DFT results

tetragonal Rh₂PdInB (space group P4/mmm, tetragonal) by r²SCAN -> states at the Fermi level per eV per atom of its element (Rh 4d) 0.16, states at the Fermi level per eV per atom of its element (Pd 4d) 0.076, states at the Fermi level per eV per atom of its element (In 5s) 0.00, states at the Fermi level per eV per atom of its element (In 5p) 0.059, states at the Fermi level per eV per atom of its element (B 2p) 0.029
monoclinic Sn₄SbSeS₂ (space group P2/m, monoclinic) by r2SCAN+rVV10 -> states at the Fermi level per eV per atom of its element (Sn 5s) 0.16, states at the Fermi level per eV per atom of its element (Sn 5p) 0.17, states at the Fermi level per eV per atom of its element (Sb 5s) 0.024, states at the Fermi level per eV per atom of its element (Sb 5p) 0.52, states at the Fermi level per eV per atom of its element (Se 4p) 0.14, states at the Fermi level per eV per atom of its element (S 3p) 0.29